| Crystal | Symmetry | Case | experiment | Functional | Result |
|---|---|---|---|---|---|
| rhombohedral MgY2SiO6 | R-3, No. 148 | - | - | r²SCAN | unit-cell edge length a 5.306 Å; c lattice constant 12.62 Å |
| La3Au2Ag3 | P31m | Li substituting for Au, 1 in 6 | - | r²SCAN | unit-cell edge length a 7.560 Å; c lattice constant 4.138 Å; average distance from the impurity site to the 9 nearest atoms 3.098 Å; change in average atomic volume 0.261 % |
| D019 Fe3Ga | P63/mmc, No. 194 | Pt-for-Fe substitution (Pt_Fe), 16.7% Pt | - | r²SCAN | unit-cell edge length a 5.261 Å; c lattice constant 4.264 Å; average distance from the impurity site to the 12 nearest atoms 2.646 Å; change in average atomic volume 5.636 % |
| hexagonal La3AgSiSe7 | P63, No. 173 | As-for-Se substitution (As_Se) (site 1 of 3), 1 in 28 | - | r²SCAN | unit-cell edge length a 10.89 Å; c lattice constant 6.116 Å; mean distance between the dopant and the closest atom 2.276 Å; change in average atomic volume 0.064 % |
| half-Heusler HfRhAs | F-43m | Y substituting for Hf, 1 in 8 | - | r²SCAN | unit-cell edge length a 6.076 Å; average distance from the impurity site to the 4 nearest atoms 2.724 Å; change in average atomic volume 1.596 % |
| wurtz-kesterite Li2ZnGeSe4 | - | Br-for-Se substitution (Br_Se) (site 3 of 4), 1 in 16 | - | HSE06 | unit-cell edge length a 6.594 Å; cell parameter along the b axis 7.067 Å; c lattice constant 10.51 Å; average distance from the impurity site to the 4 nearest atoms 2.652 Å; change in average atomic volume 1.671 % |
| cubic ScNi4Au | F-43m, No. 216 | - | a = 6.828 Å (MgSnCu4 type, X-ray powder diffraction) | r²SCAN | unit-cell edge length a 6.755 Å; crystal density 10.27 g/cc; ⟨dNN⟩ 2.521 Å; mean interatomic distance between nickel and its 6 nearest neighbouring atoms 2.388 Å |
| tetragonal Ti4TaCo3 | P4/mmm, No. 123 | - | - | r²SCAN | unit-cell edge length a 2.995 Å; c lattice constant 12.50 Å; crystal density 8.137 g/cc; ⟨dNN⟩ 2.594 Å; mean interatomic distance between tantalum and its 8 nearest neighbouring atoms 2.849 Å |